{"compound": "TeN2", "space_group": "No. 194", "system": "constrained to the WN2 lattice", "method": "GGA-PBEsol", "lowest optical-branch frequency at the BZ center (negative for an imaginary mode) [1/cm]": -141.6}
{"compound": "VHf2NbO8", "space_group": "No. 35", "method": "PET-OMat-S (machine-learned potential)", "remark": "without LO-TO splitting", "highest optical phonon frequency at Γ [1/cm]": 776}
{"compound": "FePd", "space_group": "No. 166", "system": "under 3 GPa", "measured": "FePd (CuAu (L1_0) type, ordered, P4/mmm) at ambient pressure: ordered moment 2.9 μB (for Fe, extrapolated to 0 K, neutron diffraction and magnetization)", "method": "GGA-PBEsol", "DOS within ~0.2 eV of EF [states/eV per atom]": 0.819, "average Fermi velocity [10⁵ m/s]": 3.978, "spin polarization P close to the Fermi level [%]": -65.42, "largest single-site spin moment (m_max) [μB]": 2.821}
{"compound": "YIn2GaN4", "space_group": "I4/mmm", "method": "PET-OMAD-S (machine-learned potential)", "remark": "without LO-TO splitting", "highest optical phonon frequency at Γ [1/cm]": 577}
{"compound": "H2CdGeO4", "space_group": "Pm", "system": "-3% biaxial strain in the (001) plane, other dimensions held", "method": "PBE+D3(BJ)", "electron band mass [m_0]": 0.29}
{"compound": "Na2MnSnTe4", "space_group": "No. 8", "system": "+5.4% shear deformation between [010] and [100]", "method": "LDA", "DOS within ~0.2 eV of EF [states/eV per atom]": 0.427, "spin polarization P close to the Fermi level [%]": 38.37, "largest single-site spin moment (m_max) [μB]": 3.508}
{"compound": "Bi2FeAlO6", "space_group": "No. 148", "system": "+1% biaxial strain parallel to (0001)", "method": "LDA+U", "hole conductivity effective mass (directional harmonic mean) [m_0]": 1.098, "largest single-site spin moment (m_max) [μB]": 4.199, "total energy per atom referenced to zero strain [meV atom⁻¹]": 2.612, "average in-plane stress (tensile positive) [GPa]": 3.690}
{"compound": "SiO2", "space_group": "No. 15", "system": "under uniaxial strain of -4.5% in the [010] direction", "method": "non-SCC DFTB (tight binding)", "total energy per atom referenced to zero strain [meV atom⁻¹]": 3.518, "uniaxial stress σ (positive in tension) [GPa]": -1.820}
{"compound": "AuBe5-type ZrNi5", "space_group": "No. 216", "system": "+2.4% biaxial strain parallel to (111)", "measured": "unstrained ZrNi5 (C15b, F-43m): a = 6.702 Å", "method": "GGA-PBE", "length of lattice vector a [angstrom]": 6.772, "density ρ [g/cm³]": 8.239, "mean nearest-neighbour distance [angstrom]": 2.482, "minimum first-shell distance around Ni [angstrom]": 2.346, "longest Ni bond length in the first coordination shell [angstrom]": 2.957, "strain perpendicular to the (111) plane [%]": -1.819}
{"compound": "In2GeSiO7", "space_group": "No. 8", "system": "biaxially strained by +1.6% in the (100) plane, cell otherwise fixed", "method": "GGA-PBEsol", "mean nearest-neighbour distance [angstrom]": 1.776, "minimum first-shell distance around Ge [angstrom]": 1.754, "longest Ge bond length in the first coordination shell [angstrom]": 1.773}
{"compound": "WAl2", "space_group": "No. 65", "method": "r²SCAN", "DOS within ~0.2 eV of EF [states/eV per atom]": 0.579}
{"compound": "ordered LiCl0.8Br0.2", "space_group": "No. 139", "method": "GGA-PBEsol", "lowest optical-branch frequency at the BZ center (negative for an imaginary mode) [1/cm]": 64.12, "average high-frequency dielectric constant": 3.163}
{"compound": "ordered Zr0.4Ti0.6N", "space_group": "No. 139", "method": "MACE-MPA-0 (machine-learned potential)", "cell volume per atom [Å³ per atom]": 11}
{"compound": "AlTaO4", "space_group": "P-4m2", "method": "GGA-PBE", "calculated VBM–CBM gap [eV]": 3.1}
{"compound": "InBN2", "space_group": "No. 187", "method": "MACE-MPA-0 (machine-learned potential)", "remark": "doubtful: it includes the strain energy of another functional's geometry", "formation enthalpy [eV atom⁻¹]": 1.0}
{"compound": "HfZrN", "space_group": "Cmmm", "system": "at 4 GPa", "method": "MACE-MPA-0 (machine-learned potential)", "cell volume per atom [Å³ per atom]": 16}